First-principles data

| compound | system | theory | remark | result |
|---|---|---|---|---|
| F-terminated Ge(111) (one F per surface Ge atom) | etch step (*Ge)2GeF2 + HF(g) → (*Ge)GeF3 + *GeH (HF breaking the Ge-Ge back bond; once the site has reacted with 1 F2), simulation box with 1.25 nm² in-plane area | r²SCAN+rVV10 | not checked against measurements; an adsorbed atom starts beneath the surface | reactant adsorption energy (negative if bound) -0.41 eV |
| α-quartz SiO2(0001) with 9.7 geminal silanols per nm² | etch step (*O)Si(OH)3 + HCOOH(g) → *OH + Si(OCHO)(OH)3(g) (HCOOH breaking the last Si-O back bond; once the site has reacted with 1 H2O), 1.44 nm² cell | rev-vdW-DF2//r²SCAN+rVV10 | not checked against measurements | adsorption energy before reaction (negative if bound) -0.73 eV; ΔE (separated reactants → separated products) 0.84 eV; reaction energy to the adsorbed products, referenced to the separated reactants, excluding desorption -0.22 eV; reaction energy of the product desorption step 1.05 eV |
| dimer-reconstructed Si(100)-(2×1) surface with each dimer atom capped by one H | etch step (*Si)2(*SiH)SiF + HF(g) → (*Si)2SiF2 + *SiH2 (HF breaking the Si-Si dimer bond; biaxially strained by -2%), periodic surface cell, 1.14 nm² in area | r²SCAN+rVV10 | not checked against measurements | adsorption energy before reaction (negative if bound) -0.38 eV; energy of reaction, separated reactants to product -1.51 eV |
| β-Si3N4(0001) slab capped with 6.0 NH2/nm² and 6.0 NH/nm² | etch step (*N)2(*NH)Si(CF3) + HCl(g) → (*N)2(*NH)SiCl + CHF3(g) (HCl replacing CF3), simulation box with 1.50 nm² in-plane area | r²SCAN+rVV10 | not checked against measurements | reactant adsorption energy (negative if bound) -0.23 eV; ΔE_rxn with reactants and products at infinite separation -1.16 eV; E(adsorbed products) − E(separated reactants) -1.58 eV; energy required to desorb the volatile reaction product 0.41 eV |
| clean Si-terminated Ge(001)-(2×1) | reaction GeH4(g) → GeH3* + H* (dissociative adsorption) at the two atoms of one dimer (bare Si and bare Si), slab model with a 2.56 nm² lateral cell | HSE06-D3(BJ)//r²SCAN+rVV10 | not checked against measurements | adsorption energy before reaction (negative if bound) -0.56 eV; product energy referenced to the separated reactants -2.45 eV |
| hydrogen-covered 4H-SiC(11-20) | reaction SiHCl(g) + H* → SiH2Cl* (insertion in a surface bond) at a surface Si atom, slab model with a 1.07 nm² lateral cell | HSE06-D3(BJ)//r²SCAN+rVV10 | not checked against measurements | adsorption energy before reaction (negative if bound) -0.97 eV; product energy referenced to the separated reactants -2.29 eV |
| AlN(10-10) with adsorbed NH2 (one per top Al) and H (one per top N) | reaction N-H* + HfCl4 → N-HfCl3* + HCl (first ligand exchange), slab model with a 0.93 nm² lateral cell | r²SCAN+rVV10 | not checked against measurements | adsorption energy before reaction (negative if bound) -2.24 eV; reaction energy ΔE, separated reactants → separated products, at the most favorable site found -0.55 eV |
| hydroxylated α-Al2O3(0001), with 15.3 bridging OH per nm² | reaction O-H* + Al(OiPr)3 → O-Al(OiPr)2* + iPrOH (first ligand exchange), 1.37 nm² cell | r²SCAN+rVV10 | not checked against measurements | adsorption energy before reaction (negative if bound) -3.02 eV; reaction energy ΔE, separated reactants → separated products, at the most favorable site found -2.09 eV |
| chlorinated monoclinic HfO2(-111), with 9.2 Cl per nm² | ligand transfer Cl* + BBr3 → Br* + BClBr2, which hands Br to a top Hf atom (originally bonded to 4 O and 3 Cl), 1.31 nm² cell | r²SCAN+rVV10 | not checked against measurements; includes the strain of a crowded layer | adsorption energy before reaction (negative if bound) -0.38 eV |
| clean monoclinic ZrO2(-111) surface | etch step Cl2(g) → Cl (on 1 O and 1 Zr) + Cl (on 2 Zr) (Cl2 breaking its Cl-Cl bond), periodic surface cell, 1.33 nm² in area | r²SCAN+rVV10 | not checked against measurements | adsorption energy before reaction (negative if bound) -0.74 eV; energy of reaction, separated reactants to product -1.50 eV |